Within the Bethe-Salpeter equation (on r2SCAN's bands), Na3NbO4 (trisodium niobate) [C2/c] is found to have a S1 exciton binding energy (BSE) of 1.840 eV, a singlet–triplet exchange splitting of the lowest exciton of 484.6 meV, a polarization-maximized oscillator strength of the lowest bright excitonic transition of 0.6 per nm³, a total oscillator strength per unit volume of the lowest-energy bright exciton of 0.19 per nm³, a splitting between the lowest singlet and the first non-dark singlet of 42 meV and an energy offset ΔE of the lowest optically bright exciton from the lowest singlet state of 371 meV.